| Crystal | Case | Method | Remark | Result |
|---|---|---|---|---|
| rearranged form of amorphous Si3N4 with F and NH | one impact of a neutral 25 eV Br atom, incident along the normal, aimed at a point 0.1 Å from the highest Si atom, on a line that passes 0.69 Å from F 0.6 Å above the top and 0.10 Å from Si 0.8 Å below the top, slab at 0 K, depths below the host's highest atom, negative above it | r2SCAN molecular dynamics | one trajectory, not a mean; a learned potential made the glass | potential energy change at 46.8 fs 5.83 eV; potential energy change at 62.8 fs 10.56 eV; potential energy change at 103.3 fs 18.16 eV; potential energy change at 144.4 fs 13.95 eV; potential energy change at 185.3 fs 13.39 eV; potential energy change at 225.3 fs 13.20 eV |
| MgO(100) after 8.5 per nm² O-to-2 F replacements on the bare surface | recoil ejection of MgF4 from the surface, kick along the outward normal to the group MgF4 as a whole with ligands that it shared with its neighbours, which has 1 Mg-O and 6 F-Mg bonds to the surface and whose Mg is outermost, 1.41 nm² cell at 0 K, one trajectory after a recoil of 11.25 eV | r2SCAN molecular dynamics | - | potential energy change at 12.87 fs 2.54 eV; potential energy change at 25.16 fs 4.70 eV; potential energy change at 42.96 fs 6.72 eV; potential energy change at 65.77 fs 8.06 eV; potential energy change at 95.77 fs 8.54 eV; potential energy change at 146.77 fs 8.84 eV |
| (2×1)-reconstructed Si(100) surface with one H per dimer atom, to which 1.7 HF per nm² are then added | recoil ejection of H from the surface, kick along the outward normal to the H atom, which has 1 H-Si bond to the surface and is outermost, 1.18 nm² cell at 0 K, one trajectory after a recoil of 3.699 eV | r2SCAN molecular dynamics | - | potential energy change at 2.14 fs 1.13 eV; potential energy change at 4.97 fs 2.51 eV; potential energy change at 9.26 fs 3.13 eV; potential energy change at 15.42 fs 3.38 eV |
| TiN(100) after 11.2 per nm² N-to-2 O replacements on the bare surface | recoil ejection of TiO from the surface, kick along the outward normal to the group TiO as a whole with ligands that it shared with its neighbours, which has 4 Ti-O and 2 O-Ti bonds to the surface and whose Ti lies 0.44 Å below the highest atom, 0.71 nm² cell at 0 K, one trajectory after a recoil of 11.08 eV | r2SCAN molecular dynamics | - | potential energy change at 111.62 fs 8.87 eV; potential energy change at 148.1 fs 8.98 eV; potential energy change at 190.21 fs 8.55 eV |
| α-quartz SiO2(0001) with 9.7 geminal silanols per nm² after 9.7 OH per nm² were exchanged for F | one impact of a neutral 50 eV Ar atom, incident along the normal, on a line that passes 1.19 Å from F 1.3 Å above the top and 1.39 Å from Si at the top, slab at 0 K, depths below the host's highest atom, negative above it | r2SCAN molecular dynamics | one trajectory, not a mean | potential energy change at 0.8 fs -0.01 eV; potential energy change at 5 fs 0.10 eV; potential energy change at 9.2 fs 1.19 eV; potential energy change at 13.5 fs 5.94 eV; potential energy change at 18.2 fs 7.34 eV; potential energy change at 23.2 fs 4.20 eV |
| uncovered W(110) substrate | one impact of a neutral 35 eV Ar atom, incident along the normal, aimed at a point 0.1 Å from the middle of the widest gap between the top atoms, on a line that passes 1.57 Å from W at the top and 1.73 Å from W at the top, slab at 0 K, depths below the host's highest atom, negative above it | r2SCAN molecular dynamics | one trajectory, not a mean | potential energy change at 37.9 fs 21.58 eV; potential energy change at 78.5 fs 16.90 eV; potential energy change at 104.1 fs 16.97 eV; potential energy change at 127.6 fs 19.66 eV; potential energy change at 151 fs 21.83 eV; potential energy change at 193.1 fs 15.37 eV |
| initially bare Ru(0001), then modified (added S: 1.3 per nm²) | recoil ejection of S from the surface, kick along the outward normal to the S atom, which has 3 S-Ru bonds to the surface and is outermost, 0.76 nm² cell at 0 K, one trajectory after a recoil of 6.482 eV | r2SCAN molecular dynamics | - | potential energy change at 8.76 fs 1.25 eV; potential energy change at 19.39 fs 3.28 eV; potential energy change at 33.94 fs 4.82 eV; potential energy change at 51.18 fs 5.38 eV; potential energy change at 80.8 fs 5.81 eV |
| GaN(0001) carrying 3 Cl per 4 outermost Ga | one impact of a neutral 5 eV H atom, incident along the normal, aimed at a point 0.1 Å from the highest Ga atom, on a line that passes 1.78 Å from Cl 1.8 Å above the top and 1.85 Å from Cl 1.8 Å above the top, slab at 0 K, depths below the host's highest atom, negative above it | r2SCAN molecular dynamics | one trajectory, not a mean | potential energy change at 11.8 fs 4.40 eV; potential energy change at 14.4 fs -0.05 eV; potential energy change at 18.7 fs 0.15 eV; potential energy change at 20.9 fs 0.08 eV; potential energy change at 23 fs 0.03 eV; potential energy change at 27.2 fs 0.05 eV |
| bare amorphous InGaZnO4 | one impact of a neutral 15 eV Ar atom, incident along the normal, aimed at a point 0.1 Å from the middle of the widest gap between the top atoms, on a line that passes 1.13 Å from O 1.8 Å below the top and 1.83 Å from Zn 2.4 Å below the top, slab at 0 K, depths below the host's highest atom, negative above it | r2SCAN molecular dynamics | the total energy wasn't well conserved; one trajectory, not a mean; a learned potential made the glass | potential energy change at 58 fs 6.08 eV; potential energy change at 87.4 fs 8.29 eV; potential energy change at 165.4 fs 8.13 eV; potential energy change at 228.4 fs 7.34 eV; potential energy change at 270.4 fs 7.38 eV; potential energy change at 312.4 fs 6.48 eV |
| hydroxylated α-Al2O3(0001), with 15.3 bridging OH per nm², then modified (added HF: 0.7 per nm²) | recoil ejection of F from the surface, kick along the outward normal to the F atom, which has 2 F-Al bonds to the surface and lies 3.22 Å below the highest atom, 1.37 nm² cell at 0 K, one trajectory after a recoil of 9.583 eV | r2SCAN molecular dynamics | - | potential energy change at 5.55 fs 0.91 eV; potential energy change at 11.52 fs 2.20 eV; potential energy change at 16.9 fs 2.99 eV; potential energy change at 23.86 fs 3.78 eV; potential energy change at 30.07 fs 4.28 eV; potential energy change at 37.98 fs 4.73 eV |
| bare WC(0001), ending in W | recoil ejection of W from the surface, kick along the outward normal to the W atom, which has 3 W-C bonds to the surface and is outermost, 0.88 nm² cell at 0 K, one trajectory after a recoil of 13.21 eV | r2SCAN molecular dynamics | - | potential energy change at 173.84 fs 11.92 eV; potential energy change at 231.03 fs 11.95 eV; potential energy change at 303.81 fs 12.45 eV |
| isolated h-BN monolayer | one impact of a neutral 25 eV Ne atom, incident along the normal, aimed at a point 0.1 Å from the highest B atom, on a line that passes 0.10 Å from B at the top and 1.38 Å from N at the top, slab at 0 K, depths below the host's highest atom, negative above it | r2SCAN molecular dynamics | one trajectory, not a mean | potential energy change at 0.8 fs 0.00 eV; potential energy change at 5 fs 0.15 eV; potential energy change at 9.3 fs 1.70 eV; potential energy change at 14.5 fs 11.66 eV; potential energy change at 16.4 fs 15.29 eV; potential energy change at 34.2 fs 11.61 eV |
| initially bare Ge(100), with buckled dimers (p(2×2)), then modified (added F: 9.4 per nm²) | recoil ejection of F from the surface, kick along the outward normal to the F atom, which has 1 F-Ge bond to the surface and is outermost, 1.28 nm² cell at 0 K, one trajectory after a recoil of 5.41 eV | r2SCAN molecular dynamics | - | potential energy change at 7.73 fs 1.68 eV; potential energy change at 17.74 fs 3.31 eV; potential energy change at 31.65 fs 4.14 eV; potential energy change at 46.77 fs 4.51 eV; potential energy change at 69.65 fs 4.76 eV |
| I/Cu(111) at a coverage of 6.1 atoms/nm² | recoil ejection of CuI from the surface, kick along the outward normal to the group CuI as a whole with ligands that it shared with its neighbours, which has 9 Cu-Cu and 2 I-Cu bonds to the surface and whose Cu lies 2.22 Å below the highest atom, 0.66 nm² cell at 0 K, one trajectory after a recoil of 5.973 eV | r2SCAN molecular dynamics | - | potential energy change at 23.03 fs 0.58 eV; potential energy change at 46.46 fs 1.24 eV; potential energy change at 66.68 fs 1.74 eV; potential energy change at 92.21 fs 2.40 eV; potential energy change at 125.94 fs 3.10 eV; potential energy change at 153.1 fs 3.42 eV |